r2SCAN meta-GGA run on open-framework silicon (Si24), substitutional Ag atom (site 2 of 3), sublattice concentration 1/36 finished: theoretical energy gap between occupied and unoccupied states = 0.000 eV
PBEsol+DMFT run on NbIr(001) slab (P2_1/m), t_film = 14.6 Å finished: maximum long-time d-shell magnetic moment in the paramagnetic phase = 0.110 μ_B, max. instantaneous d moment = 1.734 μ_B, quasiparticle mass enhancement = 1.074
rev-vdW-DF2 run on Ga2SbS4 (I4/m), (100) surface, 3.6 Å film finished: electron work function = 5.95 eV
GGA-PBEsol run on TaPd (P4/mmm) finished: theoretical band gap = 0.00 eV
r2SCAN meta-GGA run on Ru2Rh9Pt (P4/mmm), neutral Rh vacancy (site 1 of 4), 48-atom supercell, elemental reference states finished: energy of formation = 1.79 eV
HSE06 hybrid DFT run on FeCo3Ni8 (P-31m) (remark: doubtful: the cell isn't fully relaxed) finished: average DOS within approximately ±0.4 eV of the Fermi level = 0.345 states/eV per atom, electron spin polarization in an energy window around EF = -37.44 %, max. atomic spin moment ms = 3.446 μ_B
r2SCAN meta-GGA run on W2Os4GaSn (P4/mmm) finished: average DOS within approximately ±0.4 eV of the Fermi level = 0.667 states/eV per atom
r2SCAN meta-GGA run on MgTaRh2 (I4/mmm), neutral Rh vacancy, supercell of 32 atoms finished: average DOS within approximately ±0.4 eV of the Fermi level = 0.390 states/eV per atom
HSE06 hybrid DFT run on LiSr2RuO6(100) slab (I4/m), t_film = 5.4 Å finished: net magnetization = 0.10 Bohr magnetons per atom
r2SCAN meta-GGA run on In3GaAs2Sb2 (Amm2), Cd substituting for In (site 2 of 2), 1 in 12 finished: lattice parameter a = 4.376 Å, b-axis lattice constant = 8.815 Å, cell parameter along the c axis = 12.53 Å, mean dopant-site bond length (CN = 4) = 2.696 Å, volumetric strain based on volume per atom = -0.233 %
r2SCAN+D3(BJ)-ATM run on Rb2PdH4 (P4_2/mnm), Au at the Pd position, sublattice concentration 1/8 finished: total spin magnetic moment of the cell = 1 μ_B, max. atomic spin moment ms = 0.029 μ_B
r2SCAN+SOC run on Mo2RhPt (Pmm2), neutral Pt vacancy, 32-atom cell finished: average DOS within approximately ±0.4 eV of the Fermi level = 0.703 states/eV per atom